BaSrBiI (space group R3m, no. 160)
functional: r2SCAN+SOC
formation energy from the elements: -1.57 eV/atom

SrSbAsO6 (space group P312, no. 149)
functional: DFT-PBEsol
electron effective mass m*: 0.42 m₀

W3Ta (space group R-3m, no. 166)
functional: DFT (LDA)
remark: doubtful: it includes the strain energy of another functional's geometry
formation energy from the elements: -0.09 eV/atom

SrAl2O4 (space group P21/m)
functional: DFT-r2SCAN
mean nearest-neighbour (NN) distance of strontium for a coordination number of 7: 2.539 Å

PdAgZn2 (space group Fm-3m, no. 225)
functional: PET-OMAD-S (machine-learned potential)
volume per atom: 14.3 Å3/atom

LaTaN2O (space group Pmc21)
functional: MACE-MPA-0 (machine-learned potential)
wavenumber of the lowest-lying optical phonon at the Brillouin zone centre (negative if imaginary): 71.50 cm^-1

Zr5Nb3 (space group P4/mmm, no. 123)
functional: DFT-PBEsol
wavenumber of the lowest-lying optical phonon at the Brillouin zone centre (negative if imaginary): 43.38 cm^-1

Al5P4As (space group I-4m2, no. 119)
functional: DFT-PBEsol
remark: without LO-TO splitting
highest-frequency Γ mode without LO–TO splitting: 466 cm^-1

Lu4Te3S3 (space group Pm, no. 6)
functional: DFT-HSE06
formation energy from the elements: -1.85 eV/atom

K3Ag2AuF6 (space group C2/m, no. 12)
functional: DFT-r2SCAN
one-third of the trace of the high-frequency dielectric tensor: 2.542
direction-averaged n(0): 1.594

Cu4Ag4Ge (space group I4/mmm, no. 139)
functional: DFT-HSE06
remark: doubtful
electronic DOS in a window of about ±0.2 eV centered on the Fermi energy: 0.203 states/eV per atom

Sc6AsP2Se3 (space group C2/m, no. 12)
functional: DFT-PBEsol
volume per atom: 19.1 Å3/atom

Pb3GeO8 (space group R-3)
functional: MACE-MPA-0 (machine-learned potential)
remark: doubtful: the cell and its end members may not have kept one structure
PbO2–GeO2 mixing energy (Pa-3 endmembers as reference): 21.48 meV per atom

full-Heusler HfNi2Sn (space group Fm-3m)
functional: optB86b-vdW
electronic DOS in a window of about ±0.2 eV centered on the Fermi energy: 0.529 states/eV per atom
average Fermi velocity: 4.027 10⁵ m/s

Ca4Au (space group Pm-3m), on the lattice of Ca4Ni
functional: WC
electronic DOS in a window of about ±0.2 eV centered on the Fermi energy: 1.008 states/eV per atom

Pd3Te2 (space group R32, no. 155)
functional: DFT-PBEsol
room-temperature resistivity: 15.9 μΩ-cm

Lu4S4TeSe (space group C2/m, no. 12)
functional: r2SCAN+SOC
electron effective mass m*: 0.37 m₀

CsRbV2N4 (space group F-43m), -2% uniaxial strain along [110]
functional: GLLB-SC
theoretical band gap: 1.24 eV

Ga2Si2O7 (space group C2/m)
functional: r2SCAN+D3(BJ)
harmonic average of the effective mass of holes over crystal directions: 1.603 m₀

NaScIn2Cl6 (space group R3)
functional: EV93
remark: doubtful
harmonic average of the effective mass of holes over crystal directions: 1.704 m₀

Co4Ga3Ge (space group P4/mmm, no. 123), +0.5% strain applied along the [110] axis
functional: DFT-HSE06
theoretical band gap: 0.00 eV

Fe2InGe (space group Fm-3m)
functional: mBEEF
remark: not the ground state; doubtful
volume per atom: 14.3 Å3/atom

TaSi2C3 (space group P63mc)
functional: DFT-HSE06
volume per atom: 11.6 Å3/atom

BaCrF6 (space group R-3m, no. 166), +1% biaxial strain in (0001), no Poisson relaxation
functional: DFT-r2SCAN
remark: doubtful: the run may have ended in a false, metastable or unconverged electronic or spin state
electronic DOS in a window of about ±0.2 eV centered on the Fermi energy: 0.641 states/eV per atom
near-EF spin polarization: 100 %

SiSn (space group P-4m2, no. 115)
functional: DFT-PBEsol
remark: without LO-TO splitting
highest-frequency Γ mode without LO–TO splitting: 397 cm^-1

TaTi2Al4 (space group I4/mmm, no. 139)
functional: DFT-PBEsol
remark: without LO-TO splitting
highest-frequency Γ mode without LO–TO splitting: 446 cm^-1

CrNiO3 (space group R-3, no. 148)
functional: PBEsol+DMFT
max. long-lived d moment (PM state): 1.965 Bohr magnetons
largest instantaneous d-electron local moment: 2.380 Bohr magnetons

MnIrCoGe (space group F-43m, no. 216), under an applied pressure of 9 GPa
functional: DFT (LDA)
volume per atom: 12.1 Å3/atom

Ba2Bi2O2Te3 (space group C2/m, no. 12)
functional: r2SCAN+D3(BJ)
remark: doubtful
electron effective mass m*: 0.28 m₀

MgGaAlSeSTe2 (space group P1)
functional: DFT-r2SCAN
one-third of the trace of the high-frequency dielectric tensor: 6.024
direction-averaged n(0): 2.454

CsLaIn2I6 (space group R3, no. 146)
functional: DFT (LDA)
remark: without LO-TO splitting
highest-frequency Γ mode without LO–TO splitting: 137 cm^-1

LaBiO3 (space group R-3, no. 148), under an applied pressure of 2 GPa
functional: DFT-HSE06
theoretical band gap: 3.96 eV